Calculated properties

Formula	Case	Theory	Remark	Binding energy against the free atom (positive if bound) [eV]
single In atom adsorbed on the pristine β-Si$_{3}$N$_{4}$(0001) surface	adsorption only, no surface reaction	HSE06+D3(BJ)//r²SCAN+rVV10	the same calculation in r2SCAN+rVV10 missed its lab check; the surface is metastable, as it has a lower form	3.07
single Zn atom adsorbed on clean GaAs(110)	adsorption only, no surface reaction	HSE06+D3(BJ)//r²SCAN+rVV10	the same calculation in r2SCAN+rVV10 missed its lab check	0.98